[r²SCAN (Freysoldt)] HfO2 with an O vacancy on a threefold site next to Ti and Sr (Δμ(O) = −4.5 eV): trap depth of the first electron = 1.47 eV